Computed values

B2Al2NAsP2 (space group C2)
functional: RPA@r2SCAN
energy of mixing from B2Al2NP3 and B2Al2NAs3 in the C2 structure: -17.99 meV/atom

B<sub>2</sub>Al<sub>2</sub>NAs<sub>2</sub>P (space group P1)
functional: RPA@r2SCAN
energy of mixing from B2Al2NP3 and B2Al2NAs3 in the C2 structure: -7.500 meV/atom